Simulation summary

crystal	symmetry	functional	result
rhombohedral Li₄MnNp₃Se₈	No. 166	r²SCAN	sizes of spin moments (with spin-orbit coupling, Mn) 4.48 μB; sizes of spin moments (with spin-orbit coupling, Np) 3.35 μB
rhombohedral Ra₄Mn₃CmO₁₂	No. 166	r2SCAN+U	sizes of spin moments (with spin-orbit coupling, Mn) 2.61 μB; sizes of spin moments (with spin-orbit coupling, Cm) 5.45 μB; net spin moment (with spin-orbit coupling) 8.81 μB per formula unit
rhombohedral Yb₂FeAl₃	No. 166	r²SCAN	sizes of spin moments (with spin-orbit coupling, Fe) 2.85 μB; net spin moment (with spin-orbit coupling) 2.63 μB per formula unit
Sr3SnN	P63/mmc	r2SCAN+rVV10	sizes of spin moments (with spin-orbit coupling, Sn) 0.00 μB; net spin moment (with spin-orbit coupling) 0.00 μB per formula unit
cubic Mn₅AuS₈	No. 216	r²SCAN	sizes of spin moments (with spin-orbit coupling, Au) 0.17 μB; net spin moment (with spin-orbit coupling) 10.01 μB per formula unit
rhombohedral RbIrF₆	No. 166	r²SCAN	sizes of spin moments (with spin-orbit coupling, Ir) 0.77 μB
orthorhombic Rh₆Cu₅Sb	No. 65	r²SCAN	sizes of spin moments (with spin-orbit coupling, Cu) 0.15 μB; net spin moment (with spin-orbit coupling) 3.55 μB per formula unit
monoclinic FeIr₅	No. 8	r²SCAN	sizes of spin moments (with spin-orbit coupling, Fe) 3.23 μB; sizes of spin moments (with spin-orbit coupling, Ir) 0.12 μB
monoclinic V₂RuPt₂	No. 12	r²SCAN	sizes of spin moments (with spin-orbit coupling, V) 1.09 μB; sizes of spin moments (with spin-orbit coupling, Ru) 0.43 μB
monoclinic TlAgInCl₆	No. 5	r2SCAN+rVV10	sizes of spin moments (with spin-orbit coupling, Ag) 0.36 μB
trigonal Ti₃TaMn₈	No. 156	r²SCAN	sizes of spin moments (with spin-orbit coupling, Ta) 0.26 μB
monoclinic Rb₃Pa₂PuTe₆	No. 12	r2SCAN+rVV10	sizes of spin moments (with spin-orbit coupling, Pa) 1.32 μB; sizes of spin moments (with spin-orbit coupling, Pu) 5.14 μB; net spin moment (with spin-orbit coupling) 8.69 μB per formula unit
tetragonal Sc₄FeAu₃	No. 123	r²SCAN	sizes of spin moments (with spin-orbit coupling, Fe) 2.38 μB; net spin moment (with spin-orbit coupling) 1.03 μB per formula unit
orthorhombic Bi₂Fe₂Al₂O₉	No. 55	r2SCAN+U	sizes of spin moments (with spin-orbit coupling, Fe) 3.97 μB
trigonal LiTlNbCl₆	No. 163	r2SCAN+rVV10	sizes of spin moments (with spin-orbit coupling, Nb) 0.64 μB; net spin moment (with spin-orbit coupling) 1.00 μB per formula unit
Ni7IrPt4	P-3m1	r²SCAN	sizes of spin moments (with spin-orbit coupling, Pt) 0.18 μB